clean GaSb(110), reaction As (adatom) + Sb (top layer) → As (top layer) + Sb (adatom) (incorporation of an adatom), 1.58 nm² cell
functional: r2SCAN+rVV10
remark: includes a rearrangement of the surface
average As adatom–substrate bond length: 2.50 angstrom
average As–substrate bond length for As incorporated in the top layer: 2.44 angstrom